When the reaction Ru(tmm)(CO)3 → Ru(tmm)(CO)2* + CO* (Ru(tmm)(CO)3 = tricarbonyl(trimethylenemethane)ruthenium) at a full inhibitor layer of pentanenitrile (bound by BuCN → C5H8N* + ½ H2; 2.5 per nm²) on bare Ru(0001) (1.57 nm² cell) is calculated with r²SCAN+rVV10 (remark: not checked against measurements; the inhibitors move aside, over an unknown barrier), the reaction energy from the separated reactants to the adsorbed products is -1.03 eV.
When the 1:1 reaction of gaseous Ni(PF3)4 and SiH2I2 yielding solid NiSi plus 4 PF3 and 2 HI in the gas phase is calculated with RPBE//rev-vdW-DF2 (remark: this method missed its lab check, putting depositions too far uphill), the electronic energy change of the reaction, ΔE is 1.74 eV, the free energy change of the reaction at 200 °C, 1 bar of each gas is -1.38 eV, the free energy change of the reaction at 300 °C, 1 bar of each gas is -1.95 eV and the free energy change of the reaction at 400 °C, 1 bar of each gas is -2.52 eV.
We ran PBE0-D3(BJ)//ωB97X-D3(BJ) on the gas-phase dissociative electron attachment e⁻ + NbO2F → NbO2 + F⁻ (remark: not checked against measurements) and found that its thermochemical reaction threshold ΔE(0 K) is 2.72 eV.
We ran r²SCAN-D4//ωB97X-D3(BJ) on H⁻ production by DEA to gas-phase AsH2Cl with AsHCl as the neutral fragment (remark: not checked against measurements) and found that its thermochemical reaction threshold ΔE(0 K) is 2.18 eV.